Calculated properties

Ga$_{2}$IrNi$_{3}$Re$_{2}$ [P$\bar{4}$m2]; DFT-LDA; lowest ω$_{opt}$(Γ) (< 0 if imaginary) 90.36 cm⁻¹
Li$_{2}$O$_{6}$SiTe [R3]; PBE0+SOC; lowest ω$_{opt}$(Γ) (< 0 if imaginary) 217.7 cm⁻¹
Sc2TiBiO6 [R3]; MACE-MPA-0 (machine-learned potential); lowest ω$_{opt}$(Γ) (< 0 if imaginary) 66.11 cm⁻¹
BaBrPb [R$\bar{3}$m]; vdW-DF3-opt1; lowest ω$_{opt}$(Γ) (< 0 if imaginary) 52.64 cm⁻¹